DFT results

According to r²SCAN+rVV10//rev-vdW-DF2, the dissociation of adsorbed POF3 into adsorbed PF3 and O on Ru(0001) (remark: not checked against measurements) has a ΔE_rxn (species adsorbed separately) of -1.25 eV. According to RPBE//rev-vdW-DF2, the dissociation of adsorbed CH3CHOH into adsorbed CH2CHOH and H on Mo(110) (remark: not checked against measurements) has a ΔE_rxn (species adsorbed separately) of -0.37 eV. According to PBE0-D3(BJ) on r²SCAN+rVV10 geometries, the reaction Si-N + HF → Si-F + H-N of one molecule with one Si-N bond in glassy Si2N2O (at one 1.75 Å bond picked as typical, with the attacked Si bonded to 2 O and 2 N, and the leaving N to 3 Si at angles of 131° and 132° to the bond) (remark: the same calculation in r2SCAN+rVV10 missed its lab check on reaction energies; a learned potential made the glass) has a ΔrE relative to the infinitely separated molecule and glass, negative if exoergic of 0.00 eV. According to optB88-vdW//rev-vdW-DF2, the splitting of surface-bound Ta(CH3)2 into surface-bound Ta(CH3) and CH3 on the nitrogen-terminated (10-11) face of the epsilon phase of TaN (remark: this method puts whole depositions too far uphill) has a ΔE_rxn (species adsorbed separately) of 0.09 eV. According to HSE06-D3(BJ)//r²SCAN+rVV10, the reaction O-H* + Hf(MeCp)2Me2 → O-Hf(MeCp)2Me* + CH4 (Hf(MeCp)2Me2 = dimethylbis(methylcyclopentadienyl)hafnium) on methyl-functionalized amorphous SiO2 (model of SiOCH) with 2.8 Si-CH3/nm² and 1.4 OH/nm² (1.45 nm² cell) (remark: not checked against measurements; one patch of a glass that a learned potential made; the slab may have a lower form) has a reaction energy from the separated reactants to the adsorbed products of -2.90 eV, a reaction energy from the separated reactants to the separated products of -2.73 eV and an energy required to desorb the gaseous product of 0.17 eV. At the r²SCAN+rVV10//rev-vdW-DF2 level, *CH3C(CH3)N + *O → *CH3C(CH2)N + *OH on W(110) (remark: not checked against measurements) shows a ΔE_rxn (species adsorbed separately) of 0.51 eV. According to rev-vdW-DF2//r²SCAN+rVV10, the reaction Br* + H* → HBr (ligand's removal by adsorbed hydrogen; following HBr → Br* + H*) on clean Ir(111) (1.02 nm² cell) (remark: not checked against measurements) has an overall reaction energy, products separated of 1.71 eV, a reaction energy to the adsorbed products, before desorption of 1.36 eV and an energy of desorption of the gaseous product of 0.34 eV. According to rev-vdW-DF2, the reaction OH* → H* + O* on Si-terminated tetragonal MoSi2(112) precovered with 12.1 O per nm² (1.24 nm² cell) (remark: not checked against measurements; the surface itself rearranges; the layer rearranges into a higher form than its reference, and a lower one may exist; the layer has a lower arrangement that the search missed; may include a further rebuilding of the surface) has a ΔE_rxn (species adsorbed separately) of 0.71 eV. At the RPBE//r²SCAN+rVV10 level, the reaction SiHCl(g) → SiHCl* (addition to dangling bonds; the Si atom bridges the two sites) at neighbouring atoms of two dimers in one row (bare Si and bare Si) on bare silicon (001) wafer surface, 2×1 reconstructed (2.36 nm² cell) (remark: not checked against measurements; a state with two lone dangling bonds may have a lower, spin-polarized form) shows an E(product) − E(separated reactants) of -2.33 eV. According to RPBE//rev-vdW-DF2, the reaction Ti(NH3)CpCl2* → Ti(HCl)(NH2)CpCl* on N/Ti-terminated TiN(100) (remark: this method puts whole depositions too far uphill; close to its periodic image, so may depend on the cell's size) has a ΔE_rxn (species adsorbed separately) of 1.75 eV. At the optB88-vdW//rev-vdW-DF2 level, the reaction acac* + NH3* → Hacac* + NH2* on Cu(111) (Hacac: acetylacetone (enol), acac: acetylacetonate) (remark: not checked against measurements) shows a ΔE_rxn (species adsorbed separately) of 0.48 eV. According to optB88-vdW//rev-vdW-DF2, the reaction CH* → C* + H* on Si-terminated CoSi2(111) (remark: not checked against measurements; the surface itself rearranges) has a ΔE_rxn (species adsorbed separately) of 0.56 eV. At the rev-vdW-DF2 level, the dissociation of adsorbed CH3CH(CH3)NH2 into adsorbed CH3C(CH3)NH2 and H on Rh(111) (remark: not checked against measurements) shows a ΔE_rxn (species adsorbed separately) of -0.11 eV. At the r²SCAN+rVV10//rev-vdW-DF2 level, SiI2OC(CH3)(CHC(CH3)(O))* → SiIOC(CH3)(CHC(CH3)(O))* + I* on the Ru/Si-terminated (110) surface of CsCl-type RuSi (remark: not checked against measurements) shows a ΔE_rxn (species adsorbed separately) of -0.16 eV. At the RPBE//rev-vdW-DF2 level, the Ni(CH2CHCH2)* ⟶ Ni* + CH2CHCH2* dissociation on the mixed Al/Ni-terminated (110) facet of NiAl (remark: this method puts whole depositions too far uphill) shows a ΔE_rxn (species adsorbed separately) of 1.08 eV. At the r²SCAN+rVV10//rev-vdW-DF2 level, the reaction Ta(CH3C(CH2)(CH3)N)(N(CH3)2)3* → Ta(N(CH3)2)3* + CH3C(CH2)(CH3)N* on Al-terminated Al3Ta(110) (remark: this method puts whole depositions too far uphill) shows a ΔE_rxn (species adsorbed separately) of 0.67 eV. According to rev-vdW-DF2, the reaction Ti(N(CH3)2)4* → Ti(N(CH3)2)3* + N(CH3)2* on Si-terminated TiSi(210) (axes b < c < a) (remark: this method puts whole depositions too far uphill) has a ΔE_rxn (species adsorbed separately) of -0.96 eV. At the optB88-vdW//rev-vdW-DF2 level, the reaction Al(CH3CH(CH2)CH3)(acac)* → Al(acac)* + CH3CH(CH2)CH3* on Al-terminated θ-CuAl2(001) (acac: acetylacetonate) (remark: this method puts whole depositions too far uphill; the surface itself rearranges) shows a ΔE_rxn (species adsorbed separately) of 0.73 eV. At the HSE06-D3(BJ)//r²SCAN+rVV10 level, the reaction Ru(tmm)(CO)3 → Ru(tmm)(CO)2* + CO (Ru(tmm)(CO)3 = tricarbonyl(trimethylenemethane)ruthenium) at a full inhibitor layer of (dimethylamino)trimethylsilane (bound by SiMe3(NMe2) + H* → SiC3H9* + C2H7N; 2.5 per nm²) on amorphous HfO2 surface with an OH density of 6.7 nm⁻² (1.19 nm² cell) (remark: not checked against measurements; one patch of a glass that a learned potential made; the separated products may be too high) shows a reaction energy from the separated reactants to the separated products of 1.69 eV. At the rev-vdW-DF2 on r²SCAN+rVV10 geometries level, the reaction Si-O + H2O → Si-OH + H-O of one molecule with one Si-O bond in amorphous SiOCN with 11% H (modelled as Si40O40N18C10H14) (at one 1.65 Å bond picked for a low transition state, with the attacked Si bonded to 2 O and 2 N, and the leaving O to 2 Si at an angle of 134° to the bond) (remark: the same calculation in r2SCAN+rVV10 missed its lab check on reaction energies; the glass is a bond-switching model) shows a ΔrE relative to the infinitely separated molecule and glass, negative if exoergic of -0.71 eV. According to r²SCAN+rVV10, the reaction La-O + H2O → La-OH + H-O of one molecule with one La-O bond in glassy La2Si2O7 (at one 2.36 Å bond picked for a low product, with the attacked La bonded to 7 O, and the leaving O to 3 La at angles of 109° and 110° to the bond) (remark: this method missed its lab check on reaction energies; a learned potential made the glass; other bonds change too; the search is unsure in glasses with a metal; the molecule falls apart with no barrier; the attacked bond doesn't fully break) has a ΔrE relative to the infinitely separated molecule and glass, negative if exoergic of -1.95 eV. According to optB88-vdW//rev-vdW-DF2, the dissociation step *CH3C(C)CH → *CH3CC + *CH on the (111) facet of Al3Sc terminated by both Al and Sc (remark: not checked against measurements) has a ΔE_rxn (species adsorbed separately) of 0.57 eV.